1. gamma''-NbNi₃ [I4/mmm], +2% uniaxial strain along [001], other dimensions held: r²SCAN+rVV10 density of states within about 0.2 eV of the Fermi level 0.403 states/eV per atom, mean Fermi velocity 4.169 10⁵ m/s, energy relative to the unstrained cell 4.958 meV/atom, uniaxial stress, positive in tension 6.585 GPa
2. rhombohedral Ti₂ZrMo₂ [R-3m]: DFT (LDA) density of states within about 0.2 eV of the Fermi level 1.303 states/eV per atom
3. Ca2ZnO2ClBr [I4mm]: DFT (PBEsol) lowest optical phonon at the zone centre (negative if imaginary) 82.60 cm⁻¹, mean electronic relative permittivity 4.079, long-wavelength refractive index (mean over directions) 2.020, birefringence (extraordinary less ordinary index) 0.015
4. orthorhombic Bi₂GeO₅ [Cmc2₁], -0.75% biaxial strain in the (100) plane: DFT (r2SCAN) static permittivity 32.9
5. monoclinic Cu₂CdSiSTeSe₂ [Cm]: hybrid DFT (HSE06) energy of formation -0.49 eV per atom
6. cubic TaZrMn₄ [F-43m]: DFT (r2SCAN) (remark: doubtful; without LO-TO splitting) top optical phonon 348 cm⁻¹
7. hexagonal tungsten monophosphide [P6₃/mmc], started as wurtzite: DFT (r2SCAN) density of states within about 0.2 eV of the Fermi level 0.894 states/eV per atom, mean Fermi velocity 4.383 10⁵ m/s, Drude plasma energy (mean over directions) 5.994 eV, Drude plasma energy (in the basal plane) 5.726 eV, Drude plasma energy (along c) 6.497 eV, resistivity times mean free path, ρλ (mean over directions) 7.692 10⁻¹⁶ Ω m²
8. cubic TiFe₂Al [Fm-3m]: PET-OMat-S (machine-learned potential) volume 12.3 Å³ per atom